Calculated properties

Compound & Space group & System & Method & Remark & Calculated energy gap [eV] & measured \\
\hline
Hf2ZrSnO8 & P-42m & - & DD-PBE0 & - & 5.87 & - \\
zinc tin nitride & Pna2_1 & on the lattice of ZnGeN2 & r²SCAN & - & 0.97 & - \\
Ga2SiSe & Aem2 & - & vdW-DF-cx & doubtful: the gap is so narrow that the bands may be crossed or inverted & 0.12 & - \\
Au3Cd4 & I4/mmm & - & HSE12s & - & 0.00 & - \\
zinc-blende beryllium monosulfide & F-43m & -0.75% biaxial strain in the (111) plane & HSE06 & - & 4.01 & unstrained BeS (F-43m): band gap = 5.5 eV \\
PtAg & R-3m & +1% biaxial strain in the (0001) plane, other dimensions held & MS1 & - & 0.00 & - \\
Zr2Pt2Te3Se5 & Pm & - & r2SCAN+rVV10 & - & 0.00 & - \\
Hf3ZrO2Te2 & P3m1 & - & HSE06 & - & 0.00 & - \\
SnGe3C10 & R3m & - & HSE06 & - & 0.00 & - \\
Re2MoTe6 & P-6m2 & - & rev-vdW-DF2 & - & 0.00 & - \\
PbTa2O6 & P4/mmm & - & optB88-vdW & - & 2.14 & - \\
Mg2Hg2Se3S & Pm & - & r²SCAN & - & 0.99 & - \\
C5H9NO6S & P-1 & -1.5% uniaxial strain along [001] & MS-PBEl & - & 3.54 & - \\
NbMoCo & Cm & at 2.5 GPa & HSE06 & - & 0.00 & - \\
Pb3RuFe2O9 & P4/mmm & - & HSE06 & - & 0.00 & - \\
C5FeO5 & C2/c & at 3 GPa & HSE06+D3 & - & 4.74 & - \\
dizinc pyrophosphate & P2_1/c & - & HSE06 & - & 5.92 & - \\
LiVRuSi & F-43m & on the lattice of LiTaRuSi & PBEsol & - & 0.16 & - \\
Co6PtPd & P4/mmm & +1.2% uniaxial strain along [110] & PBEsol+DMFT & - & 0.00 & - \\
Co5Al4 & I4/mmm & - & PBEsol+DMFT & - & 0.00 & - \\
CrPt2Ag & P4/mmm & - & BEEF-vdW & - & 0.00 & - \\
Cs4ZnCdSb2H2 & Pm & -0.5% uniaxial strain along [001] & HSE06 & - & 1.91 & - \\
C6H12S2 & P-1 & - & HSE06+D3 & - & 3.39 & - \\
CdCoF5 & Immm & +1.2% shear strain between [010] and [001] & r²SCAN & - & 0.86 & - \\
LiMgPtBi & F-43m & - & rMS-RPBEl & - & 0.00 & - \\
BaLa2O4 & Cmcm & +1.5% uniaxial strain along [100], other dimensions held & vdW-DF-C09 & - & 2.57 & - \\
Zr2HfS2Se4 & P3m1 & on the lattice of Zr2TiS2Se4 & vdW-DF-cx & - & 0.15 & - \\
Sc2Se2Te & Immm & +0.5% biaxial strain in the (001) plane & mBJ & - & 1.25 & - \\
NbMnPtAl & F-43m & - & PBEsol & - & 0.00 & - \\
Mg2ScPd9 & R-3m & at 4 GPa & PBEsol & - & 0.00 & - \\
Y3Pt2AuIn3 & P-62m & - & v2-sregTM & - & 0.00 & - \\
scandium sesquitelluride & Fddd & +0.5% biaxial strain in the (100) plane & r²SCAN & - & 0.37 & - \\